Crystal  Symmetry  System  Theory  Result
SrThCl6  R-3  +1.5% shear strain between [11-20] and [0001]  PBEsol  frequency of the lowest Γ-point optical mode (negative values denote imaginary frequencies) 47.41 cm-1; ε∞ (isotropic average) 2.951; long-wavelength index of refraction (isotropic average) 1.718
ordered AuGa₀.₅Al₀.₅Se₂  I-42m, tetragonal  -  optPBE-vdW  calculated electronic band gap 0.00 eV